First-principles data

formula & symmetry & system & method & remark & result \\
\hline
bare RuAl(110) & - & ordered monolayer of the thiol C11H24OS (R-SH → RS* + ½ H2, R = 11-hydroxyundecyl), 3.19 molecules per nm², 2 per cell & optB88-vdW on rev-vdW-DF2 geometries & this kind of calculation missed its lab check; r2SCAN+rVV10's magnetism here may be an artefact; such changes were mostly too negative; noisy by about 0.05 eV & work function change upon coating -1.10 eV \\
boron nitride (BN) & F$\bar{4}$3m, No. 216 & boron on the nitrogen site (B$_{\mathrm{N}}$), charge +1, spin 1/2, about Cs symmetry, nucleus: B with 4 N at 1.55 to 1.57 Å, 4.0 Å from the atom with the most spin, mean of 2 alike & DFT-HSE06 & the ground state is unsure; in a test radical the isotropic part was over 25% off the all-electron value & principal ¹¹B hyperfine coupling constant of smallest magnitude 4.71 MHz; intermediate-magnitude principal value of the ¹¹B hyperfine tensor 5.03 MHz; largest-magnitude principal value of A(¹¹B) 10.3 MHz; core-polarization contribution to the ¹¹B isotropic hyperfine coupling constant -1.38 MHz \\
amorphous In-Ga-Zn oxide (In:Ga:Zn = 3:2:1) & - & Ga atom (bonded to 5 O; 2.62 Å from the defect) at an O vacancy (charge +2; the missing O was bonded to 2 In, 1 Ga and 1 Zn; nearest metals In at 2.4 Å, In at 2.5 Å, Ga at 2.6 Å, Zn at 2.9 Å and Zn at 3.0 Å) & DFT-r2SCAN & such values missed their lab check; a learned potential made the glass & NQCC C_Q for Ga-71 -14.5 MHz; EFG asymmetry parameter η 0.44 \\
ScCp3 adsorbed on Al/Sc-terminated Al3Sc(111) precovered with 10.3 Sc per nm² & - & surface cell area 2.03 nm² & r2SCAN+rVV10//rev-vdW-DF2 & the same calculation in rev-vdW-DF2 missed its lab check on clean surfaces; may include the slab's own magnetism; an adsorbed state may be short-lived; it may split as it lands & E$_{ads}$ (negative if bound) -4.23 eV \\
the reaction SiHOC(CH3)(CHC(CH3)(O))* → acac* + SiH* on Sc/Si-terminated ScSi(010) (axes c < a < b) & - & acac: acetylacetonate & RPBE//rev-vdW-DF2 & not checked against measurements & energy change of the surface reaction, each species adsorbed on its own -0.90 eV \\
amorphous In-Zn oxide (In:Zn = 2:1) & - & O atom (bonded to 2 In and 2 Zn at 1.98 to 2.23 Å), defect-free, quenched sample 6 & HSE06 on r2SCAN geometries & such values missed their lab check; a learned potential made the glass & ¹⁷O quadrupole coupling C_Q (eQV_zz/h) 1.50 MHz \\
α-aluminium oxide & R$\bar{3}$c, No. 167 & complex of lanthanum at the aluminum position and yttrium at the aluminum position (La$_{\mathrm{Al}}$–Y$_{\mathrm{Al}}$), lowest-energy configuration for each charge state & DFT-r2SCAN & not checked against measurements & relaxation volume for q = +1, E$_F$ at the VBM 29.9 Å^3; relaxation volume in charge state +1 with the Fermi level at the conduction band minimum 37.9 Å^3 \\
(10$\bar{1}$0) surface of LaCl$_3$ & - & reaction La* + Cl* + HNMe2(g) → La(NMe2)* + HCl(g) at a top La atom (originally bonded to 8 Cl), 1.96 nm² surface cell & RPBE//r2SCAN+rVV10 & not checked against measurements & energy of reaction for ligand uptake 1.78 eV \\
cation-terminated In$_{0.5}$Ga$_{0.5}$As(001)/Al$_2$O$_3$ heterostructure & - & Al atom (bonded to 4 O at 1.75 to 1.80 Å; 2.0 Å from the defect's centre; 3.4 Å into the amorphous Al2O3 from the interface) at an O vacancy (charge +2; 1.7 Å into the amorphous Al2O3 from the interface) in a stack & r2SCAN ΔSCF on HSE06 geometries & atoms' shifts narrowly missed their lab check; one small model of the interface; the alloy is an ordered stand-in; the frozen core made Al's shifts 12% off in test molecules & ΔE$_B$(Al 2p) referenced to the average line position inside the a-Al$_2$O$_3$ layer without the defect 1.02 eV \\
bilayer of GaSe-type Ga2SSe (S-Ga-Ga-Se from the bottom) sliding from AbbA BaaB to AbbA CbbC stacking & - & bottom-up stacking notation, uppercase anions & DFT (LDA) & not checked against measurements & peak interlayer shear stress (out of AbbA BaaB stacking) 279 MPa \\
amorphous mixed oxide of indium, gallium and zinc in the atomic proportions 1:4:1 & - & O atom (bonded to 3 Ga at 1.84 to 1.90 Å), pristine, quenched model 8 & DFT-r2SCAN & such values missed their lab check; a learned potential made the glass & ¹⁷O quadrupole coupling C_Q (eQV_zz/h) 6.25 MHz; EFG asymmetry parameter η 0.17 \\
adsorbate-free amorphous HfO$_2$ & - & etch step Br2(g) → Br (on 1 Hf and 1 O) + Br (on 1 Hf) (Br2 breaking its Br-Br bond), 1.19 nm² surface cell & r2SCAN+rVV10 & not checked against measurements; one patch of a glass that a learned potential made & reaction energy ΔE$_r$ from the isolated reactants to the product -1.20 eV; net energy change ΔE from infinitely separated reactants to the lowest-energy product structure found for the same dissociation (whether or not bonded as in the equation) -1.63 eV \\
β-Ga2O3 & C2/m & Li on Ga's site next to interstitial H, charge 0, spin 1/2, on the Ga site with 4 O at a mean 1.84 Å, about C1 symmetry, nucleus: Li with 4 O at 1.79 to 2.01 Å, part of the defect, 1.9 Å from the atom with the most spin & r2SCAN on HSE06 geometries & - & isotropic HFCC of ⁷Li -3.12 MHz; axial component b of the ⁷Li hyperfine tensor (A∥ = A$_{iso}$ + 2b) 2.68 MHz; atomic spin population (Voronoi partitioning) -0.004 electrons \\
Ge(001)-(2×1):H surface, apart from the reacting sites & - & reaction Si2H5* + H* → SiH2* + SiH4(g) (elimination from an adsorbed fragment; the group's SiH3 leaves with the other site's H, and its Si atom bonds to that site) at neighbouring atoms of two dimers in one row (Ge-Si2H5 and Ge-H), 2.56 nm² surface cell & HSE06-D3(BJ)//r2SCAN+rVV10 & not checked against measurements; a lower path may exist & reaction barrier 2.48 eV; energy barrier of the reverse surface reaction, from adsorbed products 1.56 eV \\
gaseous InF2 & - & name: indium difluoride & binary-encounter-Bethe (BEB) theory on G0W0 levels//ωB97X-D3(BJ) & this method missed its lab check & maximum total electron ionization cross section σ$_{max}$ 6.67 Å² \\
missing O atom near the SiO$_2$-on-4H-SiC interface on the polar faces (model 3) & - & 1.9 Å into the amorphous SiO2 from interface 1, the Si face, (0001), of 4H-SiC against SiO2, total charge 0, reaction: Si-Si + H2 → Si-H + H-Si & HSE06 + transition-state theory with a kT/h prefactor & one path at one site in one model; the reactants have a lower arrangement; not checked against measurements & log10(k$_f$/s⁻¹) with zero-point energy correction at 125 °C -10.2; log10(k$_f$/s⁻¹) with zero-point energy correction at 400 °C -0.5 \\